Simulation summary

low-density a-InGaZnO4 model with ρ = 5.53 g·cm⁻³, O atom (bonded to 2 In and 1 Zn; 1.69 Å from the defect) at an O vacancy (charge +2; the missing O was bonded to 3 In and 1 Zn; nearest metals In at 2.2 Å, In at 2.4 Å, In at 2.8 Å, In at 3.3 Å and Zn at 3.5 Å) by r²SCAN (remark: not checked against measurements; a learned potential made the glass; includes a lasting rearrangement of the glass; without the cell's charged background, about 0.2 eV higher per unit of positive charge; with the core hole its sign may differ) → initial-state O 1s core-level shift (CLS) from the mean O binding energy in the defect-free film -0.07 eV, initial-state O 1s core-level shift (CLS) from the same atom's binding energy in the pristine structure 0.15 eV
amorphous In-Ga-Zn oxide (In:Ga:Zn = 1:1:4), O atom (bonded to 1 In, 1 Ga and 2 Zn; 3.00 Å from the defect) at an O vacancy holding one H (charge +1; as H on metal; the missing O was bonded to 1 In and 3 Zn; nearest metals Zn at 1.7 Å, Zn at 1.9 Å, In at 2.2 Å, Zn at 2.5 Å and Ga at 3.6 Å) by r²SCAN (remark: not checked against measurements; a learned potential made the glass; without the cell's charged background, about 0.2 eV higher per unit of positive charge; with the core hole its sign may differ) → initial-state O 1s core-level shift (CLS) from the mean O binding energy in the defect-free film 0.23 eV, initial-state O 1s core-level shift (CLS) from the same atom's binding energy in the pristine structure 0.29 eV